Q: What does PET-MAD (a learned potential) give for the clean Σ5(210) Ir GB?
A: The grain boundary energy (GBE) is 1.40 J m⁻² and the excess volume is 0.376 Å.